- reaction Ru(chd)(CO)3* → Ru(chd)(CO)2* + CO* on Ru(10-15), chd: 1,3-cyclohexadiene: rev-vdW-DF2 (remark: this method missed its lab check; the barrier may be far too high, as the path may not begin at the reactant's lowest pose; it probably has a faster way to split) reaction barrier measured from the adsorbed reactant 0.39 eV
- OCCHCO(ads) → CHCO(ads) + CO(ads) on Rh(100): rev-vdW-DF2 (remark: this method missed its lab check) reaction barrier measured from the adsorbed reactant 0.23 eV
- CF2* → CF* + F* on Ir(100): RPBE//rev-vdW-DF2 reaction barrier measured from the adsorbed reactant 0.53 eV